First-principles data

| crystal | symmetry | theory | result |
|---|---|---|---|
| hexagonal Ru$_5$Pt | #187 | PBEsol | calculated band gap 0.00 eV |
| tetragonal Pt$_8$B$_3$C | #123 | MACE-MPA-0 (machine-learned potential) | formation energy 0.21 eV/atom |